Q: What does r2SCAN+U give for Ba2 Hf1 O6 V1 in I4/mmm?
A: The ω_max is 784 cm⁻¹, the first moment of the normalized phonon density of states is 301 cm⁻¹, the Debye characteristic temperature from the first moment of the phonon spectrum is 577 K, the widest phononic band gap is 91 cm⁻¹, the phonon zero-point energy E_ZP is 55.9 meV atom⁻¹ and the specific heat at constant volume at 298 K is 0.341 kJ/(kg K).

Q: What does r²SCAN give for Al15 Er4 Y1 in R3̄m?
A: The ω_max is 316 cm⁻¹, the first moment of the normalized phonon density of states is 212 cm⁻¹, the Debye characteristic temperature from the first moment of the phonon spectrum is 407 K, the widest phononic band gap is 0 cm⁻¹, the phonon zero-point energy E_ZP is 39.5 meV atom⁻¹ and the specific heat at constant volume at 298 K is 0.390 kJ/(kg K).

Q: What does r²SCAN give for CuAu-ordered GaAlN₂ in P4̄m2?
A: The ω_max is 835 cm⁻¹, the highest long-wavelength LO phonon frequency ω_LO is 835 cm⁻¹, the first moment of the normalized phonon density of states is 476 cm⁻¹, the Debye characteristic temperature from the first moment of the phonon spectrum is 914 K, the widest phononic band gap is 70 cm⁻¹ and the phonon zero-point energy E_ZP is 88.6 meV atom⁻¹.

Q: What does r²SCAN give for Al1 Cu2 In1 S4 in I4̄?
A: The ω_max is 450 cm⁻¹, the highest long-wavelength LO phonon frequency ω_LO is 450 cm⁻¹, the first moment of the normalized phonon density of states is 220 cm⁻¹, the Debye characteristic temperature from the first moment of the phonon spectrum is 422 K, the widest phononic band gap is 58 cm⁻¹ and the phonon zero-point energy E_ZP is 41.0 meV atom⁻¹.

Task: estimate the r²SCAN result for BaCa2O3 in P-3m1.
Answer: ω_max 515 cm⁻¹, highest long-wavelength LO phonon frequency ω_LO 515 cm⁻¹, first moment of the normalized phonon density of states 239 cm⁻¹, Debye characteristic temperature from the first moment of the phonon spectrum 459 K, widest phononic band gap 0 cm⁻¹ and phonon zero-point energy E_ZP 44.5 meV atom⁻¹

Q: What does r2SCAN+rVV10 give for Ba(OH)Br·2H₂O in P4/nmm?
A: The ω_max is 3839 cm⁻¹, the first moment of the normalized phonon density of states is 944 cm⁻¹, the Debye characteristic temperature from the first moment of the phonon spectrum is 1811 K, the widest phononic band gap is 1049 cm⁻¹, the phonon zero-point energy E_ZP is 175.6 meV atom⁻¹ and the specific heat at constant volume at 298 K is 0.506 kJ/(kg K).

Task: estimate the r2SCAN+rVV10 result for Ba2 S3 Sr1 in P3̄m1.
Answer: ω_max 270 cm⁻¹, highest long-wavelength LO phonon frequency ω_LO 270 cm⁻¹, first moment of the normalized phonon density of states 142 cm⁻¹, Debye characteristic temperature from the first moment of the phonon spectrum 273 K, widest phononic band gap 10 cm⁻¹ and phonon zero-point energy E_ZP 26.5 meV atom⁻¹

Q: What does r²SCAN give for Cu2AlSe2S in Cc?
A: The ω_max is 408 cm⁻¹, the first moment of the normalized phonon density of states is 194 cm⁻¹, the Debye characteristic temperature from the first moment of the phonon spectrum is 372 K, the widest phononic band gap is 74 cm⁻¹, the phonon zero-point energy E_ZP is 36.1 meV atom⁻¹ and the specific heat at constant volume at 298 K is 0.398 kJ/(kg K).

Task: estimate the r2SCAN+U result for Co1 F2 O3 W1 in Cmcm.
Answer: ω_max 1040 cm⁻¹, highest long-wavelength LO phonon frequency ω_LO 1040 cm⁻¹, first moment of the normalized phonon density of states 346 cm⁻¹, Debye characteristic temperature from the first moment of the phonon spectrum 664 K, widest phononic band gap 183 cm⁻¹ and phonon zero-point energy E_ZP 64.3 meV atom⁻¹

Task: estimate the r²SCAN result for As2 Ba2 Mn3 O2 in I4/mmm (remark: may be too low, without LO-TO splitting).
Answer: ω_max 436 cm⁻¹

Q: What does r²SCAN give for indium antimonate in P2₁/c?
A: The ω_max is 772 cm⁻¹, the first moment of the normalized phonon density of states is 379 cm⁻¹, the Debye characteristic temperature from the first moment of the phonon spectrum is 727 K, the widest phononic band gap is 38 cm⁻¹, the phonon zero-point energy E_ZP is 70.5 meV atom⁻¹ and the specific heat at constant volume at 298 K is 0.370 kJ/(kg K).

Task: estimate the r²SCAN result for gallium vanadate in C2/m.
Answer: ω_max 1058 cm⁻¹, highest long-wavelength LO phonon frequency ω_LO 1058 cm⁻¹, first moment of the normalized phonon density of states 405 cm⁻¹, Debye characteristic temperature from the first moment of the phonon spectrum 777 K, widest phononic band gap 0 cm⁻¹ and phonon zero-point energy E_ZP 75.3 meV atom⁻¹